DFT results

Compound & Space group & Theory & Density [g/cm³] & Cohesive energy [eV/atom] \\
\hline
Rb3BO3 (rubidium orthoborate) & Cmcm, no. 63 & DFT-PBE & 3.34 & 4.39 \\